First-principles data

1. LaRhAl2 (Cmcm): r2SCAN+SOC mean density of states in a window of roughly ±0.2 eV centred on E_F 0.557 states/eV per atom
2. Ca3PdGa3Ge2 (calcium palladium gallium germanide) (P-62m, #189), (10-10) surface, 17.9 Å slab: MS-PBEl mean density of states in a window of roughly ±0.2 eV centred on E_F 0.451 states/eV per atom
3. Hf2CSe MAX phase: HSEsol mean density of states in a window of roughly ±0.2 eV centred on E_F 0.158 states/eV per atom
4. Mg4PdBi intermetallic, (001) film, around 10 Å in thickness, indices relative to the ordered structure's axes: r2SCAN meta-GGA mean density of states in a window of roughly ±0.2 eV centred on E_F 0.301 states/eV per atom
5. LaCu2, (110) film, about 13 Å thick, with Ge for the outermost Cu: HSE06 hybrid DFT mean density of states in a window of roughly ±0.2 eV centred on E_F 0.540 states/eV per atom
6. Y5P4S, (100) film, parent-cubic {310} orientation, thickness of about 9 Å, with replacement of the outermost yttrium by scandium: HSE06 hybrid DFT mean density of states in a window of roughly ±0.2 eV centred on E_F 0.210 states/eV per atom
7. La2CrAl3 intermetallic (P6_3/mmc, #194), (10-10) surface, 14.8 Å slab: HSE06 hybrid DFT mean density of states in a window of roughly ±0.2 eV centred on E_F 0.442 states/eV per atom, electron spin polarization in an energy window around E_F 4.75 %, maximum local spin moment 3.972 μ_B
8. Sc3RuAg2 intermetallic, (110) film, around 9 Å in thickness, indices relative to the ordered structure's axes: r2SCAN meta-GGA mean density of states in a window of roughly ±0.2 eV centred on E_F 0.806 states/eV per atom
9. Ta5Cu (C2/m), (110) surface, 12.8 Å film: DFT (PBEsol) mean density of states in a window of roughly ±0.2 eV centred on E_F 0.931 states/eV per atom
10. LaIr2GeP (P4/nmm, #129), (100) surface, 4.1 Å slab: DFT (PBEsol) (remark: doubtful) mean density of states in a window of roughly ±0.2 eV centred on E_F 0.692 states/eV per atom
11. MgYSn2 intermetallic (I4/mmm, #139), (100) surface, 6.8 Å slab: r2SCAN meta-GGA mean density of states in a window of roughly ±0.2 eV centred on E_F 0.464 states/eV per atom
12. Sc5NO5 (C2/m), (100) surface, 14.0 Å film: r2SCAN meta-GGA mean density of states in a window of roughly ±0.2 eV centred on E_F 0.373 states/eV per atom
13. D019 Ti3In (P6_3/mmc, #194): HSE06 hybrid DFT mean density of states in a window of roughly ±0.2 eV centred on E_F 0.522 states/eV per atom
14. RhGaSb (rhodium gallium antimonide) (F-43m, #216), (110) surface, 8.6 Å slab: EV93 mean density of states in a window of roughly ±0.2 eV centred on E_F 0.498 states/eV per atom
15. TiMnRuAl (F-43m), (110) surface, 4.2 Å film: WC (remark: doubtful) mean density of states in a window of roughly ±0.2 eV centred on E_F 0.727 states/eV per atom, electron spin polarization in an energy window around E_F -35.03 %, maximum local spin moment 2.909 μ_B
16. AuSn5Sb4 (I4/mmm): r2SCAN meta-GGA mean density of states in a window of roughly ±0.2 eV centred on E_F 0.501 states/eV per atom
17. HfPd2Si2 (I4/mmm), (100) surface, 3.9 Å film: vdW-DF3-opt1 mean density of states in a window of roughly ±0.2 eV centred on E_F 0.452 states/eV per atom
18. GeSi6C (R3m, #160): r2SCAN+SOC mean density of states in a window of roughly ±0.2 eV centred on E_F 0.036 states/eV per atom
19. Ba2PtGa intermetallic (R3m, #160), (11-20) surface, 9.0 Å slab: HSE06 hybrid DFT mean density of states in a window of roughly ±0.2 eV centred on E_F 0.632 states/eV per atom
20. Ir5Rh4 intermetallic (I4/mmm, #139), (100) surface, 12.1 Å slab: DFT (PBEsol) mean density of states in a window of roughly ±0.2 eV centred on E_F 1.239 states/eV per atom
21. SrIrGe3 (strontium iridium germanide) (I4mm, #107): SG4 mean density of states in a window of roughly ±0.2 eV centred on E_F 0.343 states/eV per atom
22. VMoMnFeAl (R3m), (11-20) surface, 4.1 Å film: r2SCAN meta-GGA mean density of states in a window of roughly ±0.2 eV centred on E_F 1.090 states/eV per atom
23. Ag3Al intermetallic (R-3m, #166), (11-20) surface, 5.8 Å slab: DFT (PBEsol) (remark: doubtful) mean density of states in a window of roughly ±0.2 eV centred on E_F 0.402 states/eV per atom
24. TaWS3Se (Cm), sheet, 3 layers: vdW-DF-cx mean density of states in a window of roughly ±0.2 eV centred on E_F 0.484 states/eV per atom